The point defect Y_La (site 1 of 2) in La₂CoSi [R3m, No. 160] (on 1 of 14 sublattice sites) was studied in DFT-r2SCAN, where its electronic DOS in a window of about ±0.4 eV centered on the Fermi energy equals 1.089 states/eV per atom.

Y₅ScP₂As₃Sb [Cm, No. 8] was studied in r2SCAN-L, where its electronic DOS in a window of about ±0.4 eV centered on the Fermi energy equals 0.108 states/eV per atom.

Within MEAM (force field), MnFe4Co [P3m1] is found to have an isotropic shear modulus μ (Hill approximation) of 50.02 GPa, a Young's modulus (Voigt–Reuss–Hill average) of 137.1 GPa, an elastic stiffness constant C11 of 244.4 GPa, an elastic stiffness constant C12 of 150.2 GPa, an elastic stiffness constant C13 of 126.6 GPa and an elastic stiffness constant C33 of 291.6 GPa.

Within DFT-HSE06, the (110) surface of zircon-type ScVO4 [I41/amd] (9.6 Å film) is found to have an electron affinity (EA) of 4.68 eV.

Within DFT-r2SCAN, Hf₄InGaN₂(11-20) [P-6m2, No. 187] (d_slab = 8.0 Å) (remark: doubtful) is found to have an electronic DOS in a window of about ±0.2 eV centered on the Fermi energy of 0.486 states/eV per atom.

Within rVV10, Tl₂Po [P3, No. 143] is found to have a heat of formation of -0.19 eV per atom.

The point defect Ni_Co⁰ (next to 4 Fe and 8 Ni) in Fe₄Co₂Pt₅Ni₅ [Amm2, No. 38] (periodic cell with 32 atoms) was studied in r2SCAN+rVV10, where its electronic DOS in a window of about ±0.4 eV centered on the Fermi energy equals 0.592 states/eV per atom, its spin polarization around the Fermi energy equals -47.15 %, its total spin magnetic moment of the cell equals 43.08 μ_B and its maximum spin magnetic moment on a single atom equals 3.369 μ_B.

The point defect Vac_Ir⁰ in Ru₂IrCuAl₄ [P4/mmm, No. 123] (periodic cell with 32 atoms) was studied in DFT-HSE06, where its electronic DOS in a window of about ±0.4 eV centered on the Fermi energy equals 0.197 states/eV per atom.

YB₄(101) [P4/mbm, No. 127] (d_slab = 3.5 Å) was studied in DFT-r2SCAN, where its surface energy per unit area equals 2.36 J m-2.

The point defect Vac_Sc⁰ (14-fold site) in Sc₃Ru₄Si [P4/mmm, No. 123] (32-atom supercell, referenced to the pure elements) was studied in PET-OMAD-S (machine-learned potential), where its defect formation energy equals 4.66 eV.

The point defect Te_Bi (site 1 of 2) in NaScBi₂O₆ [R3, No. 146] (on 1 of 8 sublattice sites) was studied in DFT (LDA), where its theoretical HOMO-LUMO energy gap ΔEHL equals 0.000 eV.

Within DFT-HSE06, Mg₃Te₂Se [Immm, No. 71] is found to have a bulk elastic modulus of 54 GPa.

The (11-20) surface of ZrTa2SiC4 [P3m1] (6.7 Å film) was studied in DFT-PBEsol, where its mean nearest-neighbour (NN) spacing equals 1.973 Å, its film thickness t from the outermost nuclear positions equals 5.500 Å and its shortest interatomic contact equals 1.804 Å.

Ti₃Cr₃Si₂ [R32, No. 155] was studied in LDA (VWN), where its electronic DOS in a window of about ±0.4 eV centered on the Fermi energy equals 1.201 states/eV per atom.

Within MACE-MPA-0 (machine-learned potential), Ti2CO [I41/amd] is found to have an average volume per atom of 10.1 Å³ per atom.

Within DFT-PBEsol, Sc₃Pt₂Ag₃(10-10) [P-62m, No. 189] (d_slab = 12.5 Å) is found to have a vacuum work function of 3.70 eV.

AgCu3 [P4/mmm] was studied in HSE12, where its theoretical electronic band gap equals 0.00 eV.

Within DFT-r2SCAN, Mg₂FeGa₃(010) [Cmcm, No. 63] (d_slab = 8.5 Å) (remark: doubtful) is found to have a spin polarization around the Fermi energy of -15.35 %.

P substituting for O in Ba2ZrSnO6 [Fm-3m] (1 in 24) was studied in WC, where its total spin magnetic moment of the cell equals 1 μ_B and its maximum spin magnetic moment on a single atom equals 0.521 μ_B.

Within DFT-HSE06, UCdO₄(010) [Cmmm, No. 65] (d_slab = 10.6 Å) is found to have an electron affinity (EA) of 3.92 eV.

The point defect I_Te (4-fold site) in Sc₃Te₄ [P-1, No. 2] (on 1 of 20 sublattice sites) was studied in DFT-PBEsol, where its electronic DOS in a window of about ±0.4 eV centered on the Fermi energy equals 0.477 states/eV per atom.

The (100) surface of YPd2Si2 [I4/mmm] (6.1 Å film) was studied in MS-PBEl, where its electronic DOS in a window of about ±0.2 eV centered on the Fermi energy equals 0.611 states/eV per atom.

Within vdW-DF3-opt2, ScPd₂Zn₃ [P6/mmm, No. 191] is found to have an electronic DOS in a window of about ±0.4 eV centered on the Fermi energy of 0.553 states/eV per atom.

Within DFT-r2SCAN, TiW [R3, No. 146] is found to have a cell length a of 7.166 Å and a lattice parameter c of 8.777 Å.